First-principles data

With r²SCAN+rVV10, we obtain for Ni2RhTe6 in P-31m an E_exfol of 34.3 meV/Å², a layer exfoliation energy (ΔE_exf) of 150 meV/atom, an exfoliation energy from a more stable stacking of 34.8 meV/Å², a single-layer electronic density of states at the Fermi energy of 0.18 per eV per atom and a work function W of the 2D sheet of 4.94 eV.

With DFT-r2SCAN, we obtain for the (100) surface of YNi4In in F-43m (ending in half a plane of Y over 2 Ni) an outward displacement of the outermost Y atoms relative to the slab centre of -0.21 angstrom.

Calculations on a random solid solution of Gd2Si0.625Ge0.375O5 in P21/c with DFT-r2SCAN yield a ΔH_mix of 4.4 meV/atom, a symmetric Margules parameter W of 0.150 eV per shared site, a total spin moment per atom of 0.00 Bohr magnetons per atom, a theoretical density of 6.89 g cm⁻³ and a volume expansion relative to Vegard's rule of 0.1 %.

Calculations on a neutral tungsten vacancy in WGe2 in I4/mmm (W-rich growth conditions) with DFT-r2SCAN yield a formation energy without structural relaxation of 1.42 eV and a change in net magnetic moment of 0.0 μB.

With DFT-r2SCAN, we obtain for the (010) surface of SrCaGe2 in Pmc21 (ending in SrGe over CaGe) a direction-averaged surface stress (tensile positive) of 0.4 N/m.

Calculations on a (210)-oriented surface of PtSnTe in P213 (Sn-terminated, with Pt beneath, from the bulk band edges) with DFT-r2SCAN yield an electron affinity χ of 4.50 eV.

With r²SCAN with HSE06 band edges, we obtain for N on O's site in Sc3Ga5O12 in Ia-3d (remark: further charges may be stable) a free-to-bound emission linewidth at 300 K (electron capture in charge state 0) of 0.72 eV.

With DFT-r2SCAN, we obtain for a (100)-oriented surface of half-Heusler MnPtSb (terminated by half a layer of Pt, with MnSb beneath) a magnetic moment within the atomic spheres of the uppermost Mn atoms of 4.15 μB.

With DFT-r2SCAN, we obtain for the (100) surface of Ca3Ni4In4 in I-43m (ending in 2 Ni over 2 In) an electron work function of 4.13 eV.

With DFT-HSE06, we obtain for Ti vacancy in TiSnO4 in I41md a (-/4-) defect level above the top of the valence band of 1.40 eV and a (-/4-) defect level below the bottom of the conduction band of 2.04 eV.

With r²SCAN with HSE06 band edges, we obtain for Cu2Al2Se3S in C2 a p-type Fermi-level pinning energy relative to the valence band maximum of -0.23 eV and an n-type pinning energy below the conduction band minimum of 1.21 eV.

Calculations on a neutral gold vacancy in HfZrAu2 in P4mm (under Au-rich growth conditions, 1a site at x = 0, y = 0, z = 0.53) with DFT-r2SCAN yield an energy of formation of 1.96 eV.